formula	system	method	remark	result
entrance-channel complex of the gas-phase AlH(CH$_3$)$_2$ + CH$_3$ → AlH(CH$_2$)(CH$_3$) + CH$_4$ abstraction	total electron spin 1/2	ωB97X-D3(BJ)	-	entropy at 298 K and 1 bar relative to the separated reactants -122.1 J/(mol K); Al-C distance (additional bond between the two reactants) 2.48 Å; Al-C Mayer bond order (additional bond between the two reactants) 0.35; total Hirshfeld charge on the first reactant's atoms -0.18 e; net spin population on the first reactant's atoms 0.18
reactant complex of the gas-phase reaction Hf(CH3O)3Cp + B(OH)(OSiH3)2 → Hf(OB(OSiH3)2)(CH3O)2Cp + CH3OH	singlet; second reactant: a molecular model of boron's hydroxyl; surface modeled: silica	ωB97X-D3(BJ)	-	entropy at 298 K and 1 bar relative to the separated reactants -228.2 J/(mol K); O-B distance (additional bond between the two reactants) 1.53 Å; O-B Mayer bond order (additional bond between the two reactants) 0.68; total Hirshfeld charge on the first reactant's atoms 0.23 e
the product complex of the gas-phase abstraction MoOF4 + SiCl3 → MoOF3 + SiCl3F	doublet	ωB97X-D3(BJ)	-	entropy at 298 K and 1 bar relative to the separated reactants -146.2 J/(mol K); total Hirshfeld charge on the first reactant's atoms -0.29 e; net spin population on the first reactant's atoms 1.00
reactant-complex minimum on the gas-phase potential energy surface for the oxidative addition Co(CO)$_2$(NO) + CH$_3$CH$_2$I → Co(C$_2$H$_5$)I(CO)$_2$(NO)	spin-zero state	ωB97X-D3(BJ)	spin-contaminated	entropy at 298 K and 1 bar relative to the separated reactants -164.7 J/(mol K); total Hirshfeld charge on the first reactant's atoms -0.24 e; magnitude of the net spin population on the first reactant's atoms 0.01
reactant complex of the gas-phase insertion MoH2Cp2 + SiH2 → MoH(SiH3)Cp2	spin-zero state	ωB97X-D3(BJ)	-	entropy at 298 K and 1 bar relative to the separated reactants -151.7 J/(mol K); total Hirshfeld charge on the first reactant's atoms 0.37 e
the reactant complex of the gas-phase insertion InF3 + SiCl2 → In(SiCl2F)F2	singlet	ωB97X-D3(BJ)	-	entropy at 298 K and 1 bar relative to the separated reactants -152.3 J/(mol K); In-Cl distance (additional bond between the two reactants) 2.38 Å; In-Cl Mayer bond order (additional bond between the two reactants) 0.70; total Hirshfeld charge on the first reactant's atoms -0.05 e
reactant complex of the gas-phase reaction Hf(CH3)2Cp2 + Si(OH)(OSiH3)3 → Hf(CH3)Cp2(OH) + Si(CH3)(OSiH3)3	singlet; second reactant: a molecular model of a lone silanol; surface modeled: silica	ωB97X-D3(BJ)	-	entropy at 298 K and 1 bar relative to the separated reactants -195.8 J/(mol K); total Hirshfeld charge on the first reactant's atoms 0.05 e
an intermediate of the gas-phase ligand exchange NbF5 + Al(CH3)3 → Nb(CH3)F4 + Al(CH3)2F	singlet, with both the old and the new bonds	ωB97X-D3(BJ)	-	entropy at 298 K and 1 bar relative to the separated reactants -179.6 J/(mol K); total Hirshfeld charge on the first reactant's atoms -0.07 e
entrance-channel complex of the gas-phase RhCl(CO)$_2$ + BH$_3$ → RhH(CO)$_2$ + BH$_2$Cl exchange reaction	spin-zero state	ωB97X-D3(BJ)	-	entropy at 298 K and 1 bar relative to the separated reactants -148.2 J/(mol K); Rh-B distance (additional bond between the two reactants) 2.03 Å; Rh-B Mayer bond order (additional bond between the two reactants) 0.88; total Hirshfeld charge on the first reactant's atoms 0.15 e
entrance-channel complex of the gas-phase NbF$_5$ + SiH$_2$Cl$_2$ → NbHF$_4$ + SiHCl$_2$F exchange reaction	spin-zero state	ωB97X-D3(BJ)	-	entropy at 298 K and 1 bar relative to the separated reactants -140.9 J/(mol K); Nb-Cl distance (additional bond between the two reactants) 2.79 Å; Nb-Cl Mayer bond order (additional bond between the two reactants) 0.35; total Hirshfeld charge on the first reactant's atoms -0.15 e
the reactant complex of the gas-phase ligand exchange Al(CH3CH(CH3)O)(CH3)2 + AlH3 → AlH(CH3CH(CH3)O)(CH3) + AlH2(CH3)	singlet	ωB97X-D3(BJ)	-	entropy at 298 K and 1 bar relative to the separated reactants -173.9 J/(mol K); Al-Al distance (additional bond between the two reactants) 2.68 Å; Al-Al Mayer bond order (additional bond between the two reactants) 0.19; O-Al distance (additional bond between the two reactants) 1.83 Å; O-Al Mayer bond order (additional bond between the two reactants) 0.66; total Hirshfeld charge on the first reactant's atoms 0.08 e
reactant complex (RC) of HfI$_4$(g) + SiF(OH)(OSiH$_3$)$_2$(g) → Hf(OSiF(OSiH$_3$)$_2$)I3(g) + HI(g)	singlet; second reactant: a molecular model of a silanol beside a fluoride; surface modeled: silica	ωB97X-D3(BJ)	-	entropy at 298 K and 1 bar relative to the separated reactants -198.6 J/(mol K); total Hirshfeld charge on the first reactant's atoms -0.05 e
intermediate of the gas-phase oxidative addition NbCp(CO)3 + H2 → NbH2Cp(CO)3	S = 0, new bonds formed and old bonds not yet broken	ωB97X-D3(BJ)	-	entropy at 298 K and 1 bar relative to the separated reactants -117.4 J/(mol K); total Hirshfeld charge on the first reactant's atoms -0.04 e
intermediate of the gas-phase oxidative addition Mo(CH2CHCH2)Cp(CO) + Si2H6 → Mo(CH2CHCH2)(SiH3)2Cp(CO)	S = 0, new bonds formed and old bonds not yet broken	ωB97X-D3(BJ)	-	entropy at 298 K and 1 bar relative to the separated reactants -198.2 J/(mol K); C-Si distance (shorter additional bond between the two reactants) 2.53 Å; C-Si Mayer bond order (shorter additional bond between the two reactants) 0.17; C-Si distance (longer additional bond between the two reactants) 2.66 Å; C-Si Mayer bond order (longer additional bond between the two reactants) 0.13; total Hirshfeld charge on the first reactant's atoms 0.28 e
product adduct in the gas-phase ligand-exchange reaction of WF6 with AlCl3 to give WClF5 and AlCl2F	singlet spin state	ωB97X-D3(BJ)	-	entropy at 298 K and 1 bar relative to the separated reactants -164.2 J/(mol K); F-Al distance (additional bond between the two reactants) 1.77 Å; F-Al Mayer bond order (additional bond between the two reactants) 0.68; total Hirshfeld charge on the first reactant's atoms -0.05 e
exit-channel complex of the protolysis MoF$_5$(g) + HCl(g) → MoClF$_4$(g) + HF(g)	total electron spin 1/2	ωB97X-D3(BJ)	-	entropy at 298 K and 1 bar relative to the separated reactants -132.8 J/(mol K); total Hirshfeld charge on the first reactant's atoms 0.00 e; net spin population on the first reactant's atoms 0.93